First-principles data

Within r2SCAN+rVV10, MgAlPO in P2 is found to have a formation energy of -1.8 eV/atom.
Er(OH)Se in Pnnm, No. 58 was studied in r2SCAN+rVV10, where its formation energy equals -2.2 eV/atom.
Cu2Mg2O3 in Cmm2, No. 35 was studied in r2SCAN, where its formation energy equals -1.9 eV/atom.
NpBN in Cmcm, No. 63 (no spin) was studied in r2SCAN, where its formation energy equals -0.8 eV/atom.
SrYSnSb3 in P-3m1, No. 164 was studied in r2SCAN, where its formation energy equals -0.8 eV/atom.
Within r2SCAN, Ba2SnO3 in P63/mcm, No. 193 is found to have a formation energy of -2.2 eV/atom.
Within r2SCAN, Al7C in P21/c is found to have a formation energy of 0.0 eV/atom.
Sc2SiSe5 in C2/m, No. 12 was studied in r2SCAN+rVV10, where its formation energy equals -1.4 eV/atom.
WMnCo2 in F-43m, No. 216 was studied in r2SCAN, where its formation energy equals 0.2 eV/atom.
Within r2SCAN, PdZrO3 in P21, No. 4 is found to have a formation energy of -2.4 eV/atom.
Within r2SCAN, CoSc2VN4 in P-1, No. 2 is found to have a formation energy of -1.3 eV/atom.
Within r2SCAN, Li2ZnS2 in P3m1, No. 156 (no spin) is found to have a formation energy of -1.3 eV/atom.